Computed values

Ca<sub>2</sub>F<sub>8</sub>Zr in I-42m was studied in r²SCAN, where its formation energy equals -4.1 eV per atom.
AgInLa<sub>2</sub>Rh in P2<sub>1</sub>/m was studied in r²SCAN, where its volume equals 26 Å³ per atom.
Within r²SCAN+rVV10, BaLi<sub>2</sub>Se<sub>4</sub>Ti in I-42m is found to have a nearest neighbours (Ti–Se) of 2.39 Å, a nearest neighbours (Li–Se) of 2.64 Å and a nearest neighbours (Ba–Se) of 3.31 Å.
Within r²SCAN, Al<sub>7</sub>Sr<sub>3</sub>Zn<sub>2</sub> in R-3m is found to have a states at the Fermi level of 0.36 per eV per atom.
Within r²SCAN, ordered Zr<sub>0.5</sub>Ti<sub>0.5</sub>Fe<sub>2</sub> in F-43m is found to have an interband ε2 (3 eV) of 17 and an interband ε2 (5 eV) of 10.
Within r²SCAN, Au2ZnSb in R-3m is found to have a resistivity times mean free path along worst axis of 9.81 ×10⁻¹⁶ Ω m².
Ba<sub>2</sub>EuO<sub>8</sub>V<sub>2</sub> in R-3m was studied in r²SCAN, where its electrons per atom (filled shells, Ba 5p) equals 5.9, its band centre from the valence band top (filled shells, Ba 5p) equals -13.89 eV, its electrons per atom (filled shells, Eu 5d) equals 0.7, its band centre from the valence band top (filled shells, Eu 5d) equals -5.75 eV, its electrons per atom (filled shells, Eu 4f) equals 6.9 and its band centre from the valence band top (filled shells, Eu 4f) equals -0.09 eV.
Within r²SCAN, EuMgPd in Pnma is found to have a nearest neighbours (Mg–Pd) of 2.78 Å and a nearest neighbours (Eu–Pd) of 3.14 Å.
NiFe5O8 in C2/m was studied in r²SCAN+U, where its energy above hull equals 0.0 meV/atom and its density equals 5.23 g/cm³.
Within r²SCAN, YSc2Pt3 in P4/mmm is found to have a volume of 19 Å³ per atom.
Within r²SCAN, Ta4WMo in P4/mmm is found to have a calculated band gap of 0.0 eV.
C<sub>3</sub>H<sub>11</sub>IN<sub>2</sub> in P2<sub>1</sub>/c was studied in r²SCAN+rVV10, where its mean Bader basin volume (C) equals 8.0 Å³, its mean Bader basin volume (H) equals 5.6 Å³, its mean Bader basin volume (N) equals 14.1 Å³ and its mean Bader basin volume (I) equals 53.0 Å³.
RbCrP2Se4S3 in C2 was studied in r²SCAN+rVV10, where its hole mass (at 16° from the normal to the bc plane) equals 1.8 m_e, its hole mass (at 16° from c) equals 6.4 m_e and its hole mass (along b) equals 14 m_e.
LaNbSi in P4/nmm was studied in r²SCAN (remark: metallic, and in good metals electrons carry most of the heat), where its bulk over shear modulus equals 2.00, its longitudinal sound speed equals 4.35 km/s, its transverse sound speed equals 2.38 km/s, its mean sound speed equals 2.66 km/s, its Debye temperature equals 277 K and its minimum lattice thermal conductivity equals 0.62 W/(m K).
Ag7Zn3 in C2/m was studied in r²SCAN, where its formation energy equals 0.0 eV per atom.
As<sub>4</sub>HfNi<sub>2</sub>Pt<sub>2</sub>Zr<sub>2</sub> in Pm was studied in r²SCAN, where its mean Bader charge (Hf) equals 1.82 e, its mean Bader charge (Zr) equals 1.65 e, its mean Bader charge (Ni) equals -0.20 e, its mean Bader charge (Pt) equals -0.91 e and its mean Bader charge (As) equals -0.73 e.
Ba<sub>2</sub>CeO<sub>6</sub>Sn in Fm-3m was studied in HSE06, where its calculated least direct gap equals 4.28 eV, its calculated band gap with spin-orbit coupling equals 4.19 eV and its calculated least direct gap with spin-orbit coupling equals 4.19 eV.
Rh<sub>5</sub>TiV<sub>2</sub> in Pbam was studied in r²SCAN, where its nearest neighbours (Ti–Rh) equals 2.53 Å and its nearest neighbours (V–Rh) equals 2.56 Å.
GaIr<sub>2</sub>Ni<sub>4</sub>Si in P-4m2 was studied in r²SCAN, where its width of hyperbolic range equals 0.00 eV and its mean interband ε2 from 800 to 2500 nm equals 38.
Cr(BF4)2 in C2/m was studied in r²SCAN+U+rVV10, where its Neel temperature equals 0.71 K, its mean field temperature equals 1.8 K, its Curie Weiss temperature equals -1.7 K, its magnon bandwidth equals 0.24 meV, its fastest magnon speed equals 0.16 km/s and its slowest magnon speed equals 0.02 km/s.
NiVZn<sub>2</sub> in P4mm was studied in r²SCAN, where its mean interband ε2 from 800 to 2500 nm equals 46.
Within r²SCAN, the 99Ru Mössbauer spectrum of RuNb4S8 in P63/mmc is found to have an isomer shift against Ru metal (Ru) of -0.63 mm/s, a quadrupole coupling (Ru) of 0.56 mm/s, a field gradient Vzz (Ru) of 7.29 ×10²¹ V/m² and a field gradient's asymmetry (Ru) of 0.00.
Experimentally, CuMoO4 (P-1) has a bulk modulus of 62 GPa (α, third-order Birch-Murnaghan fit, B' = 5.1, high-pressure powder XRD). Within r²SCAN, copper(II) molybdate-III is found to have a shear modulus of 53.6 GPa, a Young's modulus of 137 GPa, a Poisson ratio of 0.28, a density of 5.56 g/cm³, a hydrostatic bulk modulus of 75.5 GPa and a universal anisotropy index of 2.7.
Within HSE06, C<sub>10</sub>H<sub>6</sub>BrNO<sub>2</sub> in P-1 is found to have a calculated least direct gap of 2.59 eV and a calculated band gap with spin-orbit coupling of 2.48 eV.